Simulation summary

When C7H8Se [P21] is calculated with optB86b-vdW, the theoretical smallest direct gap is 3.018 eV.
When SnGe5Se12 [C2] (under uniaxial strain of +2% in the [100] direction, other dimensions fixed) is calculated with PBEsol, the theoretical smallest direct gap is 1.517 eV.
We ran DD-RSH-CAM on C6H2B2Cl2O4 [P-1] (at 4 GPa) and found that its theoretical smallest direct gap is 5.929 eV.
When spinel MgCo2O4 is calculated with HSE06, the theoretical smallest direct gap is 4.139 eV.
We ran ωB97X on C12H4I4Se2S4 [P-1] (at 4 GPa) and found that its theoretical smallest direct gap is 3.675 eV.
When ScInPbCl6 [P312] (uniaxial [0001] strain of +1.5%) is calculated with HSE06, the theoretical smallest direct gap is 4.475 eV.
When Mg2Hg2ZnSe5 [Imm2] is calculated with r2SCAN-L, the theoretical smallest direct gap is 0.878 eV.
We ran evGW0@r2SCAN on Ga5As2Sb3 [I-4m2] and found that its theoretical smallest direct gap is 0.978 eV.